BAs (F-43m) with 3.12% of the As atoms replaced by C (1.1×10²¹ cm⁻³) (periodically repeated neutral dopants, lattice constants fixed at the undoped r2SCAN values, no SOC) was studied in TASK on r2SCAN geometries (remark: not checked against measurements), where its shift of the valence band edge on doping (aligned at the host's cores) equals 0.065 eV, its spectral weight kept by the valence band edge equals 97 %, its share of the valence band edge on C equals 1.9 %, its shift of the conduction band edge on doping (aligned at the host's cores) equals 0.064 eV, its spectral weight kept by the conduction band edge equals 99 % and its share of the conduction band edge on C equals 0.2 %.

AlSb:Zn (F-43m, N_Zn = 5.4×10²⁰ cm⁻³, 3.12% of Al sites) (neutral dopants in a periodic supercell, lattice constants fixed at the undoped r2SCAN+rVV10 values, without SOC) was studied in DFT (r2SCAN) (remark: not checked against measurements), where its shift of the valence band edge on doping (aligned at the host's cores) equals 0.088 eV, its spectral weight kept by the valence band edge equals 96 %, its share of the valence band edge on Zn equals 1.6 %, its shift of the conduction band edge on doping (aligned at the host's cores) equals 0.052 eV, its spectral weight kept by the conduction band edge equals 99 % and its share of the conduction band edge on Zn equals 0.8 %.

Ia-3 In2O3 with 4.8×10²⁰ Si atoms/cm³ occupying 1.56% of the In positions (dopants: neutral and periodic, site neighbors: 6 O, lattice: undoped r2SCAN, site symmetry: -3, SOC: off) was studied in LAK on r2SCAN geometries (remark: not checked against measurements; another form is close in energy, and other methods may prefer it), where its shift of the valence band edge on doping (aligned at the host's cores) equals 0.009 eV, its spectral weight kept by the valence band edge equals 92 %, its share of the valence band edge on Si equals 0.0 %, its shift of the conduction band edge on doping (aligned at the host's cores) equals -0.038 eV, its spectral weight kept by the conduction band edge equals 99 % and its share of the conduction band edge on Si equals 0.5 %.

Within LAK on r2SCAN geometries, InAlP2:Sn (P-4m2, [Sn] = 6.8×10²⁰ cm⁻³, 6.25% of Al sites) (ordered alloy, periodically repeated neutral dopants, lattice constants fixed at the undoped r2SCAN values, no SOC) (remark: not checked against measurements) is found to have a shift of the valence band edge on doping (aligned at the host's cores) of -0.022 eV, a spectral weight kept by the valence band edge of 99 %, a share of the valence band edge on Sn of 0.5 %, a spin splitting of the valence band edge (minority minus majority) of 0.016 eV, a shift of the conduction band edge on doping (aligned at the host's cores) of -0.032 eV and a spectral weight kept by the conduction band edge of 99 %.

Within DFT (r2SCAN), InSb:Sn (F-43m, N_Sn = 2.3×10²⁰ cm⁻³, 1.56% of In sites) (neutral dopants in a periodic supercell, lattice constants fixed at the undoped r2SCAN+rVV10 values, without SOC) (remark: not checked against measurements) is found to have a shift of the valence band edge on doping (aligned at the host's cores) of -0.019 eV, a spectral weight kept by the valence band edge of 100 %, a share of the valence band edge on Sn of 0.2 %, a shift of the conduction band edge on doping (aligned at the host's cores) of -0.060 eV, a spectral weight kept by the conduction band edge of 96 % and a share of the conduction band edge on Sn of 1.8 %.